Simulation summary

We ran DFT-PBEsol on tetragonal CaCu₂Se₄Sn [I-4] and found that its ΔEf is -0.59 eV per atom.
We ran DFT-PBEsol on BaTiO3 [Amm2] (-0.75% uniaxial strain along [001]) and found that its E_strain is 0.492 meV per atom and its tension-positive uniaxial stress is -1.414 GPa.
When a nanosheet of BiITe is calculated with PBEsol+D3 (remark: doubtful), the ionization potential is 5.54 eV.
When orthorhombic BaClCsI₂ [Pmmm] is calculated with DFT-HSE06, the theoretical band gap is 4.54 eV.
When a nanosheet of GeSb₂Se₂Te₂ (uniaxial strain εyy = -1%, y in-plane and ⊥ shortest lattice vector) is calculated with rVV10, the effective mass of electrons is 0.11 m₀.
We ran MACE-MPA-0 (machine-learned potential) on ω-Ti ((11-20) biaxial strain, ε∥ = +1.6%, ε⊥ = 0) (remark: without LO-TO splitting) and found that its highest-frequency Γ mode without LO–TO splitting is 169 cm-1.
We ran DFT-PBEsol on hexagonal GaSiY [P-62m] and found that its electronic DOS in a window of about ±0.2 eV centered on the Fermi energy is 0.278 states/eV per atom.
We ran rSCAN on trigonal C₂SiSn [P3m1] and found that its ΔEf is 0.37 eV per atom.
When CsRbLiInCl6 [F-43m] is calculated with DFT-PBEsol, the theoretical density is 3.509 g/cm3, the ⟨dNN⟩ is 2.734 angstrom, the a-axis length is 10.15 angstrom and the average distance from the Li site to its 6 nearest neighbors is 2.562 angstrom.
When rhombohedral Mg₃O₄Zn [R-3m] (uniaxial strain ∥ [0001]: +0.5%) is calculated with rigid-ion Morse (force field), the E_strain is 0.217 meV per atom and the tension-positive uniaxial stress is 1.418 GPa.
When sulvanite-type Cu₃Te₄V is calculated with DFT-PBEsol, the min. optical phonon freq. at Γ (imag. as negative) is 60.90 cm-1.
When rhombohedral MnS [R-3m] ((0001) biaxial strain, ε∥ = -3.6%, ε⊥ = 0) is calculated with DFT-PBEsol (remark: doubtful), the E_strain is 28.04 meV per atom.
When HfTa3Si4 [Pm] is calculated with PET-MAD-S 1.6 (machine-learned potential), the min. optical phonon freq. at Γ (imag. as negative) is 112.1 cm-1.
When orthorhombic N₃Nb₂Ta [Amm2] (uniaxial strain ∥ [100]: -0.75%) is calculated with DFT-PBEsol, the a-axis length is 2.841 angstrom, the b is 2.935 angstrom, the unit-cell parameter c is 15.25 angstrom, the theoretical density is 10.68 g/cm3, the ⟨dNN⟩ is 2.205 angstrom and the smallest first-neighbour distance of nitrogen is 2.196 angstrom.
We ran MACE-MPA-0 (machine-learned potential) on Pb2TiNbO6 [P4/mmm] and found that its min. optical phonon freq. at Γ (imag. as negative) is -71.97 cm-1.
When ilmenite-type GeMnO₃ is calculated with DFT-r2SCAN, the a-axis length is 5.017 angstrom, the unit-cell parameter c is 14.37 angstrom, the theoretical density is 5.585 g/cm3 and the ⟨dNN⟩ is 1.919 angstrom. In experiments on it, a = 5.015, c = 14.331 Å (ilmenite). In experiments on GeMnO3 (orthopyroxene, Pbca), the density is 4.777 g/cm³ (calculated from lattice constants, X-ray diffraction).